First-principles data

According to PBEsol, Cd3Pb5Sn2Se4Te6 (C2) (remark: doubtful: the cell and its end members may not have kept one structure) has an energy of mixing from Pb4SnSe2Te3 and Cd4SnSe2Te3 in the Imm2 structure of 17.68 meV/atom.